Calculated properties

1. wurtzite GaN [P63mc], Fe on Ga's site next to O on N's site, charge +1, spin 5/2, about Cs symmetry, nucleus: Ga with 4 N at 1.94 to 1.96 Å, 3.18 Å from the atom with the most spin, mean of 2 alike: DD-PBE0 on HSE06 geometries nuclear quadrupole coupling constant (NQCC) of gallium-69 6.64 MHz, atomic spin population (Voronoi partitioning) 0.011 electrons
2. β-gallium oxide [C2/m, no. 12], F-Li pair (F(O)–Li(Ga)), charge 0, spin 1/2, on the Ga site with 4 O at a mean 1.84 Å and the O site with 3 Ga at a mean 1.91 Å, about C1 symmetry, nucleus: Ga with 6 O at 1.92 to 2.08 Å, 2.02 Å from the atom with the most spin: r2SCAN on HSE06 geometries nuclear quadrupole coupling constant (NQCC) of gallium-69 -8.75 MHz, atomic spin population (Voronoi partitioning) -0.007 electrons